First-principles data

compound  system  functional  remark  ε(0/-1) − E_VBM (monoclinic HfO2) [eV]
oxygen vacancy with an added fluorine atom near the interface of monoclinic HfO2(001) deposited on amorphous SiO2  interface 2, 0.5 Å deep in the monoclinic HfO2  HSE  one site in one model; a metastable level; includes a wider rearrangement of the stack; this method missed its lab check  3.78